DFT results

Q: What does PW91 give for TaZrC₂ (P4/mmm)?
A: The DOS near EF (about ±0.2 eV) is 0.289 states/eV per atom and the mean Fermi velocity ⟨vF⟩ is 7.356 10⁵ m/s.